Compound, Space group, Functional, Formation energy per atom [eV per atom], lab value
Tl4SrI6, P4/mnc, r2SCAN+rVV10, -1.0, -
Ho2MgNi2, P4/mbm, r2SCAN, -0.4, -
sodium antimony hexafluoride, #148, r2SCAN, -2.7, NaSbF6 (Fm-3m): formation enthalpy -2060 kJ/mol (298 K)
ZnInCl₃, #160, r2SCAN, -1.2, -
Ta₂RuH, #140, r2SCAN, -0.2, -
LiBr3·2H2O, P2/m, r2SCAN+rVV10, -1.0, -
Ta₃Se₂, #139, vdW-DF3-opt2, -0.5, -
LuSc2Te3, P63/mmc, r2SCAN, -1.3, -
LiSbS₂, #13, r2SCAN, -0.7, -
Sn₄TeBr₆, #8, r2SCAN+rVV10, -0.7, -
Zr(TeO₃)₂, #4, r2SCAN, -2.0, -
ScPtZn, #62, r2SCAN, -1.0, -
CaAuAl, #62, r2SCAN, -0.8, -
CaLaNiN, #63, r2SCAN, -0.8, -
ordered Cs₀.₅K₀.₅PdSe₂, #20, r2SCAN+rVV10, -0.8, -
Cs₂TiGe₃O₉, #176, r2SCAN+rVV10, -2.3, -
Ca₃AlSb₃, #62, r2SCAN, -1.0, -
NaSnP, #186, r2SCAN, -0.4, -
BaAgIn₂Bi, #107, r2SCAN, -0.5, -
Li₂Si₃B₂O₁₀, #5, PBE0, -2.7, -
Sc₄BCl₆, #55, r2SCAN+rVV10, -2.1, -
KNa₂BiF₆, #146, r2SCAN, -2.8, -
AcBiTe, #129, r2SCAN, -1.4, -
Zr₃Hg, #221, r2SCAN, -0.2, -
CaYOs₄, #216, r2SCAN, -0.1, -
hexagonal lanthanum trichloride, -, r2SCAN, -2.8, "formation enthalpy -1072.2 kJ/mol, or -2.7782 eV/atom (298 K)"
LaCdTl, #186, r2SCAN, -0.5, -
Li5Al6F4, P-3m1, r2SCAN+rVV10, -1.7, -
CsAgF₆, #148, r2SCAN, -1.5, -
KCu₃Te₃, #223, r2SCAN+rVV10, -0.3, -
NO2, P63mc, r2SCAN+D4, -0.1, -
LaGaWO₆, #149, r2SCAN, -2.7, -